We ran HISS on an O vacancy with 2 N in place of 2 O beside it near the interface of orthorhombic HfO2(100) on amorphous SiO2 (0.3 Å into the orthorhombic HfO2 from interface 1) (remark: one site in one model; includes a wider rearrangement of the stack; the same calculation in HSE06 missed its lab check) and found that its thermodynamic transition level (+4/+3) with respect to the valence band maximum of orthorhombic HfO2 is 1.00 eV.